Ir(111) (clean surface), surface Ir atom (bonded to 9 Ir, and to F of the adsorbate; level with the adsorbate-free surface's top heavy atom; one of 2 alike) beside reacted NF3 (split into FN (on Ir) and 2 × F (on Ir)), surface coverage 0.98 nm⁻² by r2SCAN ΔSCF on r2SCAN+rVV10 geometries (remark: its lab check passed, but had no case like this; other products may be lower) => Ir 4f7/2 core-electron binding energy (CEBE) from E_F on a scale anchored to one measured line 60.95 eV, Ir 4f7/2 core-level shift with respect to the substrate line 0.14 eV, initial-state component of the Ir 4f7/2 binding energy shift with respect to the substrate line 0.13 eV, final-state term of ΔE_B(Ir 4f7/2) relative to the substrate peak 0.01 eV